* Si1 Ti8 (space group Pca2$_{1}$): DFT (r2SCAN) density 4.52 g/cm³, energy above competing phases 52 meV/atom, cohesive energy 4.87 eV/atom, states at Fermi level 0.85 per eV per atom